* WNi4Os3 [P-6m2]: r2SCAN cell volume per atom 12.8 Å³/atom
* monoclinic Ba3C4N2Ni [P2_1/m]: PBE cell volume per atom 21.6 Å³/atom